DFT results

| crystal | space group | functional | remark | net magnetic moment [μB/atom] |
|---|---|---|---|---|
| AgFeC2O6 | R-3 | revPBE | not the ground state | 0.50 |
| Mn4InAlB4 | Cmmm | DFT (PBEsol) | - | 0.10 |